Calculated properties

InGaZnO4 (amorphous, low density, 4.75 g/cm³), O atom (bonded to 2 In and 2 Zn; to 2 In and 1 Zn without the defect; 2.86 Å from the defect) at interstitial H (charge -1; as H on metal; nearest metals In at 1.7 Å, In at 3.0 Å, Ga at 3.2 Å, In at 3.3 Å and Zn at 3.6 Å)
functional: HSE06 on r2SCAN geometries
remark: such values missed their lab check; a learned potential made the glass; usually not the lowest form at this charge
C_Q (e²qQ/h) of ¹⁷O: 5.38 MHz